Computed values

Pd3B in No. 182 by OFR2 -> N(E) within ~0.2 eV of EF 0.343 states/eV per atom